Computed values

* amorphous SiO2 with 4.1 OH/nm², reaction O-[C2H6ClSi]* + HfCl4 → O-HfCl3* + [C2H6ClSi]Cl at a full inhibitor layer of dichlorodimethylsilane (bound by SiMe2Cl2 + H* → SiC2H6Cl* + HCl; 2.8 per nm²), less one molecule per cell,, at a gas pressure of 10 Pa, in a 1.45 nm² simulation cell: transition-state theory on ωB97M-V//r2SCAN+rVV10 (remark: not checked against measurements; one patch of a glass that a learned potential made; the slab has a lower form; with estimated vibrations) log10 of the net rate per site in s⁻¹ at 150 °C, for this reaction in the absence of competing ones -14.4, log10 of the net rate per site in s⁻¹ at 250 °C, for this reaction in the absence of competing ones -11.8, log10 of the net rate per site in s⁻¹ at 350 °C, for this reaction in the absence of competing ones -10.0